{"compound": "In4Bi5", "space_group": "C2/m, no. 12", "method": "r²SCAN+rVV10", "absorption cross section per particle volume (C_abs/V) for a small sphere immersed in water, 400 to 700 nm [μm²/μm³]": 5.0, "absorption cross section per particle volume (C_abs/V) for a small sphere immersed in water, 700 to 1350 nm [μm²/μm³]": 1.1}
{"compound": "Rh12ZnB6", "space_group": "Im-3, no. 204", "method": "DFT (r2SCAN)", "elastic stiffness C11 [GPa]": 334, "elastic stiffness C12 [GPa]": 183, "elastic stiffness C44 [GPa]": 70.0}
{"compound": "LiU2PuS4", "space_group": "P2/m, no. 10", "method": "DFT (r2SCAN)", "number of electrons in occupied 3p states per S atom": 4.4, "centroid of the occupied S 3p PDOS (EF = 0) [eV]": -4.48}
{"compound": "MnAu2Zn", "space_group": "P4/mmm, no. 123", "method": "DFT (r2SCAN)", "largest spin magnetic moment in an atom-centered sphere [μ_B]": 4.15}